The (10-11) surface of AlB2-type manganese diboride was studied in DFT (r2SCAN), where its work function equals 4.80 eV. When MnB2 (P6/mmm) is measured, the work function is 4.14 eV (thermionic emission).